Calculated properties

When PdO2 (palladium(IV) oxide) (space group R-3m, No. 166) is calculated with r2SCAN+rVV10, the effective mass of electrons is 0.88 m₀. When ordered Ba0.5Ca0.5AuIn (space group P-3m1, No. 164) is calculated with r2SCAN, the CIELAB lightness is 82, the CIE a* is -6, the b* is 7 and the CIE 1976 a,b chroma is 9. When SrAgSBr (space group R-3m) is calculated with r2SCAN+rVV10, the main component Vzz of the EFG tensor at Ag is -0.52 ×10²¹ V/m², the (Vxx − Vyy)/Vzz at the Ag site is 0.00, the main component Vzz of the EFG tensor at Sr is 1.08 ×10²¹ V/m², the (Vxx − Vyy)/Vzz at the Sr site is 0.00, the magnitude of the Sr quadrupole coupling constant is 7.94 MHz and the highest nuclear quadrupole resonance frequency of strontium is 1.32 MHz. When Cs5TcO4F2 (space group Amm2, No. 38) is calculated with HSE06, the computed minimum direct band gap is 2.52 eV. When KBeSbSe3 (space group P21/m, No. 11) is calculated with r2SCAN+rVV10, the hole mass along the b-axis is 0.63 m₀, the hole effective mass at 2° from [101] is 0.74 m₀ and the hole effective mass at 4° from [10−1] is 15 m₀. When LaIr2SnSb (space group P4/nmm, No. 129) is calculated with r2SCAN, the nearest-neighbour Ir–Sb distance is 2.56 Å, the nearest-neighbour Ir–Sn distance is 2.67 Å and the nearest-neighbour La–Ir distance is 3.37 Å. When VNi14Ge (space group P4/mmm, No. 123) is calculated with r2SCAN, the 3d-projected electron count per V site in the occupied bands is 3.9, the occupied V 3d band centre relative to EF is -2.70 eV, the 3d-projected electron count per Ni site in the occupied bands is 8.8, the occupied Ni 3d band centre relative to EF is -2.29 eV, the 4s-projected electron count per Ge site in the occupied bands is 1.5 and the occupied Ge 4s band centre relative to EF is -10.30 eV. When LaPdTl (space group P-62m) is calculated with r2SCAN, the formation energy is -0.75 eV/atom.